Simulation summary

| crystal | symmetry | case | experimental value | functional | remark | result |
|---|---|---|---|---|---|---|
| Li3RhO4 | I4/mmm | - | - | AM05 | - | density of states within about 0.2 eV of the Fermi level 0.594 states/eV per atom; spin polarisation near the Fermi level 72.20 %; largest spin moment on one atom 0.916 μB |
| MnAl | P4/mmm | -1.5% uniaxial strain along [110] | unstrained MnAl (τ, P4/mmm): ordered moment = 1.94 μB (for Mn) | OFR2 | - | density of states within about 0.2 eV of the Fermi level 0.503 states/eV per atom; mean Fermi velocity 4.986 10⁵ m/s; spin polarisation near the Fermi level -35.80 %; largest spin moment on one atom 2.466 μB; energy relative to the unstrained cell -1.728 meV/atom; uniaxial stress, positive in tension -2.368 GPa |
| ZrNbSe4 | P2/m | -3% uniaxial strain along [001] | - | HSE06 | - | density of states within about 0.2 eV of the Fermi level 0.295 states/eV per atom |
| Au8Al | C2/m | - | - | WC | doubtful | density of states within about 0.2 eV of the Fermi level 0.333 states/eV per atom |
| Fe2Hf3Si4 | C2/m | - | - | PBEsol | - | density of states within about 0.2 eV of the Fermi level 0.491 states/eV per atom |
| TiNi3 | Pmmn | at p = 5 GPa | - | r2SCAN | doubtful: the average over energy may be far from the value at the Fermi level itself, and can even change the other way | density of states within about 0.2 eV of the Fermi level 0.447 states/eV per atom |
| BaCu2Sb2 | P4/nmm | - | - | WC | - | density of states within about 0.2 eV of the Fermi level 0.363 states/eV per atom |
| Ni3Fe | Pmmn | -3% biaxial strain in the (001) plane, other dimensions held | unstrained Fe0.25Ni0.75 (Pm-3m): ordered moment = 3.1 μB (single crystal, for Fe, 300 K, atomically ordered, neutron scattering) | GAM | - | density of states within about 0.2 eV of the Fermi level 0.786 states/eV per atom; spin polarisation near the Fermi level -63.59 %; largest spin moment on one atom 2.874 μB |